Simulation summary

BiTeSe4 [P-1] by HSE06+D3(BJ) -> theoretical band gap E_g 0.00 eV
ZnPd4Sr2P3 [C222], Pd-site Au (Au_Pd) (site 1 of 3), 1 in every 12 substituted by HSE06 -> substitution energy E_sub 0.88 eV
SnMnAg2Br6 [R-3] by HSE06 -> magnetic moment 0.50 μB/atom
(11-20) Mo3Nb2 surface [R-3m], 9.0 Å thick film by HSE06 -> mean density of states in a window of roughly ±0.2 eV centred on E_F 0.587 states/eV per atom
(110) CuWTi2 surface [P4/mmm], 6.7 Å thick film by vdW-DF2 -> mean density of states in a window of roughly ±0.2 eV centred on E_F 1.168 states/eV per atom
Ti4ZnGeC2 [P-6m2], (11-20) surface, 7.6 Å film by HSE06 -> theoretical band gap E_g 0.00 eV
Ga2TeS [C2/m] by r²SCAN+D3(BJ) -> atomic volume 26.6 A^3/atom
Zn3Sr3BaF14 [P31m] by GLLB-SC -> theoretical band gap E_g 8.60 eV
Mg4IrCu3 [P4/mmm], neutral Cu-on-Ir antisite, 32-atom cell by r²SCAN-L -> mean density of states in a window of roughly ±0.4 eV centred on E_F 0.353 states/eV per atom
PdPt3Ca2Si4 [C222], neutral vacancy on the Pt sublattice (V_Pt) (5-fold site), supercell of 30 atoms by r²SCAN+SOC -> mean density of states in a window of roughly ±0.4 eV centred on E_F 0.411 states/eV per atom
Ti4Si3Ge [P2/m], As substituting for Si (site 1 of 3), 16.7% As by PBEsol+DMFT -> largest long-lived d-shell local moment in the paramagnetic state 0.132 μ_B, maximum instantaneous local moment of a d shell 1.610 μ_B
MgScS2 [R-3m], (11-20) surface, 5.4 Å film by WC (remark: doubtful: it includes the strain energy of another functional's geometry) -> γ_surf 1.18 J/m2